DFT results

Task: estimate the RPBE on r2SCAN geometries result for an Os_{Sc} center in Al3Sc (#221) (remark: not checked against measurements).
Answer: dissolution energy of Os with elemental bulk Os and Sc as reference states 2.14 eV

Q: What does PBEsol (partly with r2SCAN force constants) + T-matrix give for a Si_{Sn} center in cassiterite (O2Sn) (uncharged) (remark: not checked against measurements)?
A: The f_res,min from the phonon scattering phase shifts, sharp or broad resonance is 4.2 THz.

Q: What does r²SCAN give for an O atom (bonded to 2 Ga and 2 Zn; to 2 Ga and 1 Zn without the defect; 3.07 Å from the defect) at an O vacancy holding one H (charge +1; as H on metal; the missing O was bonded to 2 Ga and 1 Zn; nearest metals Ga at 1.8 Å, Zn at 2.0 Å, Ga at 2.8 Å, Zn at 3.3 Å and Ga at 3.5 Å) in amorphous 1:3:2 indium-gallium-zinc oxide (remark: not checked against measurements; a learned potential made the glass; includes a lasting rearrangement of the glass; without the cell's charged background, about 0.2 eV higher per unit of positive charge; with the core hole its sign may differ)?
A: The initial-state O 1s core-level shift (CLS) from the mean O binding energy in the defect-free film is 0.07 eV and the O 1s binding energy shift in the initial-state approximation, relative to the same atom without the defect is 0.32 eV.

Task: estimate the RPBE result for diffusion of S along the coincidence interface between Cu(111) and N-terminated TiN(111) (4:3 coincidence cell, rotation angle 30°, TiN strained by -2.4% and -2.4%) (remark: the same calculation in r2SCAN missed its lab check; an idealized interface).
Answer: Ea along [-101], with any defect formation energy included 0.13 eV, Ea along [1-21], with any defect formation energy included 0.13 eV, activation energy in the easiest direction minus the bulk value -1.15 eV and activation energy of the triple product sδD_gb minus that of bulk diffusion (easiest direction) -1.33 eV